First-principles data

According to r2SCAN meta-GGA, the Ga_As–V_As pair in zinc-blende gallium(III) arsenide (F4̄3m, no. 216) (in its lowest form at each charge) has a relaxation volume ΔV_rel of the 0 charge state of -7.9 Å3, a min. slope of formation energy vs. (001) biaxial tensile strain across orientational variants of the defect, charge 0 of 33 meV/%, a largest (most positive or least negative) strain derivative of the formation energy among defect orientations, (001) biaxial tension, q = 0 of 56 meV/%, a dE_f/dε for uniaxial stress ∥ [110] (ε > 0 in tension, q = 0, min. over orientations) of -45 meV/% and a dE_f/dε for uniaxial stress ∥ [110] (ε > 0 in tension, q = 0, max. over orientations) of 100 meV/%.
According to r²SCAN-D4/SMD//B3LYP-D4, aqueous acid attack by H₃O⁺ on cluster-modeled HfO₂ (Hf(OH)₃-OHf(OH)₃) with hydrolytic Hf-O bond rupture (6 further explicit waters, etchant at 1 mol/L, hydrolysis) (remark: this method missed its lab check; includes the metal's uptake of water; the metal may hold too few waters; forms with a further bridge, which can be much lower, were left out) has a G_rel of the reactant complex (RC) at 25 °C, with the infinitely separated reactants set to zero of -147.3 kJ mol⁻¹, a Gibbs free energy of activation for Hf–O bond cleavage at 25 °C relative to the separated reactants of -89.3 kJ mol⁻¹ and a relative free energy of the product complex (PC) at 25 °C, with the sum of the isolated reactants set to zero of -117.9 kJ mol⁻¹.
At the r²SCAN+rVV10//rev-vdW-DF2 level, the reaction MoO2(acac)2* → MoO(acac)2* + O* on Mo(321) precovered with 7.8 O per nm² (1.67 nm² cell, acac: acetylacetonate) (remark: the same calculation in rev-vdW-DF2 missed its lab check on clean surfaces' barriers; the barrier may be far too high, as the top wasn't joined to the reactant; no saddle, as the path falls straight to the products) shows an activation energy along the proposed path, from the adsorbed reactant of 0.44 eV and an energy of the highest point on the proposed path relative to the gas-phase reactant of -3.91 eV.
At the r²SCAN on r²SCAN+rVV10 geometries level, a surface O atom (bonded to H and 3 La; 0.5 Å above the adsorbate-free surface's top heavy atom) beside reacted H2S (split into SH (on La) and H (on O)) on clean hexagonal La₂O₃(0001) (coverage 0.83 per nm²) (remark: other products may be lower) shows an O Bader charge (ground state) of -1.40 e.
According to HSE06 hybrid DFT, S on P's site next to a vacancy of Ga in zinc-blende GaP (F-43m) (charge -1, spin 1/2, about Cs symmetry, nucleus: P with 4 Ga at 2.36 to 2.41 Å, 3.98 Å from the atom with the most spin, mean of 2 alike) (remark: the isotropic part lacks core polarization) has an isotropic hfcc a(³¹P) of 33.8 MHz and a ³¹P anisotropic hyperfine coupling constant b (A∥ = a + 2b) of 14.9 MHz.
According to RPBE ΔSCF on r²SCAN+rVV10 geometries, an Al atom (bonded to 3 H and N, and to 3 Cu of the surface) of intact adsorbed AlH3(NEtMe2) on bare Cu(111) (coverage 1.14 per nm²) (remark: its lab check passed, but had no case like this; its calibration, in a metal, may not carry over; at best metastable, as a reacted form is lower) has an Al 2p3/2 binding energy (referenced to the Fermi level, calibrated to one measured line) of 73.33 eV.
According to PBEsol ΔSCF on r²SCAN+rVV10 geometries, a surface Hf atom (bonded to 6 O, and to N of the adsorbate; 1.1 Å below the adsorbate-free surface's top heavy atom; one of 2 alike) beside the adsorbed product of the step O-H* + Ta(NMe2)5 → O-Ta(NMe2)4* + HNMe2 on hydroxylated m-HfO₂(001) at a bridging OH coverage of 7.6 nm⁻² (coverage 0.95 per nm²) (remark: its lab check passed, but had no case like this; the product may have lower forms; less sure for a transition metal in a compound) has a XPS chemical shift of Hf 4f7/2 from the substrate component of -0.22 eV.
According to DD-PBE0 on HSE06 geometries, Ba on Zr's site in monoclinic ZrO2 (P21/c) (charge -1, spin 1/2, about C1 symmetry, nucleus: Zr with 7 O at 2.02 to 2.35 Å, 2.14 Å from the atom with the most spin) (remark: this charge is never the stable one) has a ⁹¹Zr quadrupole coupling constant CQ of -25.9 MHz and a N↑ − N↓ in the atom's Voronoi cell of 0.003 electrons.
According to r2SCAN meta-GGA, an excess oxygen atom in a-TaB₂ (in one cell, at the most stable site, with nearby atoms B 1.49, Ta 2.07, Ta 2.14, Ta 2.17 Å away) (remark: a most stable site has a host atom moved to another place, and a lower one may have been missed; a learned potential made the glass) has a vibration frequency of the softest of the three oxygen modes in a static host of 467 cm⁻¹, a partial-Hessian vibrational frequency (only the O atom displaced, middle of three modes) of 471 cm⁻¹ and a wavenumber of the highest of three localised oxygen modes in a rigid host of 723 cm⁻¹.
According to LC-ωPBE-D3(BJ)/SMD//B3LYP-D4, the Sn-O bond-breaking step in wet etching of SnO₂ (modeled by the Sn(OH)₃-OSn(OH)₃ cluster) by liquid water (4 further explicit waters, in pure water, hydrolysis) (remark: this method missed its lab check; the metal has fewer neighbors than in many solids, so may react far more easily than its film; the metal may hold too few waters; ωB97M-V's barriers on metals are below measured ones; forms with a further bridge, which can be much lower, were left out) has a log10 k (Eyring, per bond, k in s⁻¹, 25 °C, pure water) of 5.2.
According to RPBE, Al_Si at the coincidence interface of Pnma NiSi(010) and WC-type TaN(0001) terminated by Ta (one solute atom per 1.42 nm², matched at 5:19 surface cells, rotated by 7.4°, TaN strained by 3.5% and -3%) (remark: not checked against measurements; an idealized interface, with no sites tried inside the TaN) has a segregation energy at the most stable site, relative to a substitutional site in bulk NiSi (negative = favorable segregation) of -0.15 eV.
At the G0W0@ωB97X-D3(BJ)//ωB97X-D3(BJ) level, gaseous Ir(EtCp)2 (name: bis(ethylcyclopentadienyl)iridium) (remark: not checked against measurements) shows an EB of occupied level 1 (numbered from the HOMO, degenerate levels grouped) of 4.4 eV, an EB of occupied level 2 (numbered from the HOMO, degenerate levels grouped) of 7.4 eV, an EB of occupied level 3 (numbered from the HOMO, degenerate levels grouped) of 7.7 eV, an EB of occupied level 4 (numbered from the HOMO, degenerate levels grouped) of 7.9 eV, an EB of occupied level 5 (numbered from the HOMO, degenerate levels grouped) of 7.9 eV and an EB of occupied level 6 (numbered from the HOMO, degenerate levels grouped) of 8.0 eV.
According to r²SCAN+rVV10, the reaction Cl* + SiMe3* → SiMe3Cl (ligand's removal by a reducing agent's fragment; following SiMe3Cl → SiMe3* + Cl*; the grafted Si is bonded to one Rh of the surface) on Rh(111) clean surface (0.99 nm² cell) (remark: r2SCAN+rVV10's magnetism here may be an artefact) has a zero-point correction to the activation barrier of -0.01 eV and a zero-point energy correction to the reaction energy to the separated products of 0.03 eV.
At the HSE06 + one-dimensional multiphonon theory level, the V_Al–V_N pair in wurtzite aluminium nitride (net spin 0 μB at charge 0 and 1 μB at charge -1) (remark: a lower electronic state was found; depends on where the coupling is taken; such values missed their lab check badly, and real capture can be far faster) shows an electron-capture cross section of the 0 charge state at room temperature, direct multiphonon process of 4.2e-20 cm², an electron-capture cross section of the 0 charge state at 150 K, direct multiphonon process of 6.6e-21 cm², an electron-capture cross section of the 0 charge state at 450 K, direct multiphonon process of 2.8e-19 cm², a direct multiphonon electron capture coefficient at room temperature for the defect in charge state 0 of 9e-13 cm³/s and a thermal activation energy of σn near 300 K, electron capture at q = 0 of 0.10 eV.
At the PBE0-D3(BJ)/SMD//B3LYP-D4 level, the Si–N bond-breaking reaction between H₃PO₄ and Si(NH₂)₃-NH₂ (silicon nitride in the cluster approximation) under aqueous conditions (no further explicit waters, etchant at 1 mol/L, associative path) (remark: this method missed its lab check; the change with temperature is unreliable; ωB97M-V's Si-N barriers are far below those from measured etch rates) shows a log₁₀(k_TST/s⁻¹) per bond (80 °C, [etchant] = 1 M) of 7.5 and a log₁₀(k_TST/s⁻¹) per bond (160 °C, [etchant] = 1 M) of 9.0.
According to DD-PBE0 on HSE06 geometries, the Be_Ga–Mn_Ga pair in α-gallium(III) nitride (charge -1, spin 2, about Cs symmetry, nucleus: Be with 4 N at 1.82 to 1.83 Å, part of the defect, 3.13 Å from the atom with the most spin) has an A_iso(⁹Be) of -0.87 MHz, a ⁹Be anisotropic hyperfine parameter b (A∥ = a + 2b) of -0.35 MHz, a quadrupole interaction constant eQV_zz/h for ⁹Be of 0.11 MHz and a N↑ − N↓ in the atom's Voronoi cell of 0.013 electrons.
According to r2SCAN meta-GGA, V_O with added F near the a-HfO₂/a-Al₂O₃ interface (5.0 Å into the amorphous Al2O3 from interface 1) (remark: one site in one model; not checked against measurements) has a binding energy versus interstitial F 5.5 Å into amorphous Al₂O₃, positive if bound, n-type limit with EF at the a-HfO₂ CBM of -1.01 eV.
At the r²SCAN on r²SCAN+rVV10 geometries level, 2H-MoS₂ (P63/mmc) substitutionally doped with chlorine to 7.7×10²⁰ cm⁻³ (2.08% of the sulfur sites) (bulk layered crystal, periodic array of neutral dopants, at the undoped r2SCAN+rVV10 lattice, site symmetry m, no spin-orbit coupling) (remark: not checked against measurements; another form is close in energy, and other methods may prefer it; one dopant per cell can't show mixed charge states) shows a number of mobile carriers per dopant in the bands of the host of 0.00.
According to RPBE//rev-vdW-DF2, the reaction CH3NN* → CH2NN* + H* on Pt(111) (remark: not checked against measurements) has a ΔE of reaction with adsorbates at infinite separation of 0.31 eV.
At the r²SCAN on r²SCAN+rVV10 geometries level, a surface Al atom (bonded to 6 Al, and to N of the adsorbate; 0.6 Å above the adsorbate-free surface's top heavy atom; one of 2 alike) beside intact adsorbed ZrCp(NMe2)3 on clean Al(111) surface (coverage 0.91 per nm²) (remark: partly dissociated, with a bond stretched by over 18%) shows an Al Bader charge (ground state) of 0.79 e and an atoms-in-molecules (AIM) charge on Al with the core vacancy present and its charge counted of -0.35 e.
At the ωB97M-V/SMD//B3LYP-D4 level, oxidation of the Si-H bond of Si(GeH₃)₃-H (SiGe cluster model) by H₂O₂(aq) with HCl(aq) (3 further explicit waters, etchant at 1 mol/L, its parts already together, one-step oxidation) (remark: this method missed its lab check) shows a G_rel of the reactant complex (RC) at 25 °C, with the infinitely separated reactants set to zero of 25.5 kJ mol⁻¹ and a relative free energy of the product complex (PC) at 25 °C, with the sum of the isolated reactants set to zero of -394.2 kJ mol⁻¹.
At the ωB97M-V//ωB97X-D3(BJ) level, gaseous BMe3(OMe2) (name: (dimethyl ether)trimethylboron) (remark: not checked against measurements) shows a vertical ionization energy of 9.74 eV and an AIE of 8.29 eV.
According to r²SCAN+rVV10 on rev-vdW-DF2 geometries, an ordered monolayer of the phosphonic acid C11H26NO3P (R-PO(OH)2 → RPO3H* + ½ H2, R = 11-aminoundecyl) on bare Ni(111) surface (3.21 molecules per nm², 1 per cell) (remark: this kind of calculation missed its lab check; such changes were mostly too negative) has a Φ_coated − Φ_uncoated of -1.46 eV.
At the rev-vdW-DF2 level, atomic B on the Ni-terminated δ-Ni2Si(100) surface (axes b < a < c, 1.9 B atoms/nm², most stable site) shows a lowest of three vibrational eigenfrequencies with only the B atom free to move of 224 cm⁻¹, an intermediate frequency among the three frozen-host vibrational modes of the boron atom of 487 cm⁻¹ and a wavenumber ν̃ of the highest of three localised boron vibrations in a static lattice of 533 cm⁻¹.